{"formula": "Au2Ba2AsSb", "sg": "P-6m2", "xc": "PBEsol", "remark": "doubtful", "density [g cm⁻³]": 8.428}
{"formula": "Cr-Ru compound CrRu8", "sg": "I4/mmm", "xc": "r2SCAN", "single-crystal elastic constant C33 [GPa]": 473.9, "single-crystal elastic constant C44 [GPa]": 238.3, "polycrystalline Poisson's ratio ν (Hill average)": 0.273, "aggregate compressional wave velocity V_P [km/s]": 6.846, "v_t (polycrystal) [km/s]": 3.826, "elastic Debye temperature θ_D [K]": 534.4}
{"formula": "Ca-Au-Mg compound Ca5Au4Mg", "sg": "P4/mmm", "xc": "SevenNet-0 (machine-learned potential)", "single-crystal elastic constant C44 [GPa]": 17.66, "polycrystalline Poisson's ratio ν (Hill average)": 0.333, "aggregate compressional wave velocity V_P [km/s]": 3.006, "v_t (polycrystal) [km/s]": 1.504, "elastic Debye temperature θ_D [K]": 170.2}
{"formula": "CS14", "sg": "R-3m", "case": "at a pressure of 2 GPa", "xc": "r²SCANh", "computed E_g [eV]": 3.30}
{"formula": "cobalt nickel silicide CoNi3Si4", "sg": "Pmc21", "case": "-4.5% isotropic strain within the (001) plane", "xc": "rSCAN", "computed E_g [eV]": 0.00}
{"formula": "NiAs-type titanium(II) telluride", "sg": "P63/mmc", "case": "at a pressure of 4.5 GPa", "xc": "r2SCAN", "relative volume change [%]": -4.607}
{"formula": "ordered InAs0.4Sb0.6", "sg": "Imm2", "xc": "AM05", "remark": "doubtful: it includes the strain energy of another functional's geometry", "E_form [eV atom⁻¹]": -0.13}
{"formula": "Rb2K2MgP2", "sg": "R-3m", "xc": "r2SCAN", "atomic volume [Å3/atom]": 38.9}
{"formula": "manganese iron indium oxide Mn6FeInO2", "sg": "Fm-3m", "xc": "HSE06", "net magnetization [μB per atom]": 2.72}
{"formula": "NbSbTe", "sg": "P4/nmm", "xc": "LDA (VWN)", "computed E_g [eV]": 0.00}
{"formula": "Ti-Pd compound TiPd3", "sg": "Pmmn", "case": "under biaxial strain of +3% in the (001) plane, other dimensions fixed", "xc": "PBEsol", "remark": "doubtful: the average over energy may be far from the value at the Fermi level itself, and can even change the other way", "density of electronic states g(E) within roughly 0.2 eV on either side of the Fermi level [states/eV per atom]": 0.534}
{"formula": "lead cadmium selenide Pb4CdSe5", "sg": "I4/mmm", "xc": "revTPSS", "average electron effective mass [m₀]": 0.20}